compound	space group	system	theory	remark	result
Ag14 Au1 Bi1	Amm2	neutral silver vacancy (V_Ag) (site 3 of 7), 32-atom cell	HSE03	-	electronic density of states near the Fermi level (within about 0.4 eV) 0.266 states/eV per atom
Au1 Ge1 La2	P21/m	-	HISS	-	electronic density of states near the Fermi level (within about 0.4 eV) 0.746 states/eV per atom
In1 Ir2 Zr1	P4/mmm	neutral zirconium vacancy (V_Zr), 32-atom cell	HISS	-	electronic density of states near the Fermi level (within about 0.4 eV) 0.284 states/eV per atom
Ca3 La3 Pd4	C2	lithium on the palladium site (Li_Pd) (site 1 of 3), 1 in 12	AM05	-	electronic density of states near the Fermi level (within about 0.4 eV) 0.800 states/eV per atom
Mn1 Pd8 V2	C2/m	-	LDA	-	electronic density of states near the Fermi level (within about 0.4 eV) 0.991 states/eV per atom; spin polarisation in the vicinity of the Fermi level 9.96 %; largest on-site spin moment 3.971 μ_B
Hf1 N4 Nb1 Ti2	P4mm	iron on the titanium site (Fe_Ti) (site 1 of 2), 1 in 8	HSE06	-	electronic density of states near the Fermi level (within about 0.4 eV) 0.298 states/eV per atom; spin polarisation in the vicinity of the Fermi level -2.67 %; net spin magnetisation per cell 3.367 μ_B; largest on-site spin moment 3.369 μ_B
Hf1 N1 Ta1	P4/nmm	bismuth on the tantalum site (Bi_Ta), 1 in 8	r²SCAN	-	electronic density of states near the Fermi level (within about 0.4 eV) 0.488 states/eV per atom
Al3 Ir1	P63/mmc	lithium on the iridium site (Li_Ir), 12.5% Li	r²SCAN	-	electronic density of states near the Fermi level (within about 0.4 eV) 0.230 states/eV per atom
fluorite-type AuIn2	-	-	r²SCAN+D3(BJ)-ATM	doubtful	electronic density of states near the Fermi level (within about 0.4 eV) 0.295 states/eV per atom
WCoGe2Si2	P4/mmm	neutral W-on-Ge antisite, 24-atom cell	HSE12s	-	electronic density of states near the Fermi level (within about 0.4 eV) 0.213 states/eV per atom
LaNi6Cu6	C2/m	neutral Cu vacancy (site 2 of 3), 26-atom cell	HSE06	-	electronic density of states near the Fermi level (within about 0.4 eV) 0.395 states/eV per atom
Au7Ag5	C2/m	-	r²SCAN+SOC	-	electronic density of states near the Fermi level (within about 0.4 eV) 0.259 states/eV per atom
Ag4 Ba2 Bi1 Sn3	P-4m2	-	GGA-PBEsol	-	electronic density of states near the Fermi level (within about 0.4 eV) 0.453 states/eV per atom
C1 Cr2 O1	Cmcm	-	r²SCAN	doubtful: the cells may be in different spin or electronic states, so their differences needn't come from the stated change	electronic density of states near the Fermi level (within about 0.4 eV) 0.537 states/eV per atom; spin polarisation in the vicinity of the Fermi level 67.38 %; largest on-site spin moment 2.668 μ_B
PbCdSn2Te4	Imma	-	GGA-PBEsol	doubtful	electronic density of states near the Fermi level (within about 0.4 eV) 0.200 states/eV per atom
Co2 Zn1 Zr1	Fm-3m	aluminum on the cobalt site (Al_Co), 1 in 16	r²SCAN	-	electronic density of states near the Fermi level (within about 0.4 eV) 0.485 states/eV per atom
As1 In1 Pd3	P1	neutral indium vacancy (V_In) (site 1 of 2), 30-atom cell	AM05	-	electronic density of states near the Fermi level (within about 0.4 eV) 0.426 states/eV per atom
Al1 Co1 Cu1	P3m1	platinum on the copper site (Pt_Cu), 25% Pt	BLYP	-	electronic density of states near the Fermi level (within about 0.4 eV) 0.817 states/eV per atom; spin polarisation in the vicinity of the Fermi level -37.50 %; net spin magnetisation per cell 3.865 μ_B; largest on-site spin moment 1.078 μ_B
Cu2 S3 Se1 V1	Cm	-	rev-vdW-DF2	-	electronic density of states near the Fermi level (within about 0.4 eV) 0.586 states/eV per atom; mixing energy relative to Cu2VS4 and Cu2VSe4 in the P-42m structure -3.325 meV atom⁻¹
Au1 Ni2 Sn2	P3m1	neutral gold vacancy (V_Au), 30-atom cell	r²SCAN+rVV10	-	electronic density of states near the Fermi level (within about 0.4 eV) 0.397 states/eV per atom
Au1 In8 Y2	P4/mmm	-	optPBE-vdW	-	electronic density of states near the Fermi level (within about 0.4 eV) 0.430 states/eV per atom
Co4 Hf3 Si4	Immm	-	optPBE-vdW	-	electronic density of states near the Fermi level (within about 0.4 eV) 0.653 states/eV per atom
Ta1 W4	I4/m	neutral tungsten vacancy (V_W), 25-atom cell	HSE06	-	electronic density of states near the Fermi level (within about 0.4 eV) 0.412 states/eV per atom
Al5 Ti1 W2	P4/mmm	neutral aluminum-on-titanium antisite (Al_Ti), 32-atom cell	N12	-	electronic density of states near the Fermi level (within about 0.4 eV) 0.593 states/eV per atom
Nb1 S3 Te3 W2	Cm	neutral tungsten vacancy (V_W) (10-fold site), 27-atom cell	r²SCAN+rVV10	-	electronic density of states near the Fermi level (within about 0.4 eV) 0.405 states/eV per atom
Ni1 V7	I4/mmm	manganese on the nickel site (Mn_Ni), 1 in 4	r²SCAN	-	electronic density of states near the Fermi level (within about 0.4 eV) 1.095 states/eV per atom
C1 Ge14 Sn1	P3m1	-	BEEF-vdW	-	electronic density of states near the Fermi level (within about 0.4 eV) 0.090 states/eV per atom
Cr3Si-type V3Ni	-	bismuth on the nickel site (Bi_Ni), 1 in 8	GGA-PBEsol	-	electronic density of states near the Fermi level (within about 0.4 eV) 1.311 states/eV per atom
La3HfBi5	P63/mcm	Pb substituting for Bi (7-fold site), 5% Pb	r²SCAN	-	electronic density of states near the Fermi level (within about 0.4 eV) 0.314 states/eV per atom
Pd3 V1	Pm-3m	-	LDA	doubtful: the average over energy may be far from the value at the Fermi level itself, and can even change the other way	electronic density of states near the Fermi level (within about 0.4 eV) 0.993 states/eV per atom; spin polarisation in the vicinity of the Fermi level 72.40 %
Rh1 Ru2 Ta1	P4/mmm	neutral rhodium-on-tantalum antisite (Rh_Ta), 32-atom cell	r²SCAN+rVV10	-	electronic density of states near the Fermi level (within about 0.4 eV) 0.894 states/eV per atom
B4 Co3 Fe5	Cm	neutral boron vacancy (V_B) (next to 2 B, 1 Co and 7 Fe), 36-atom cell	GGA-PBEsol	-	electronic density of states near the Fermi level (within about 0.4 eV) 0.833 states/eV per atom; spin polarisation in the vicinity of the Fermi level -17.35 %; net spin magnetisation per cell 35.39 μ_B; largest on-site spin moment 2.177 μ_B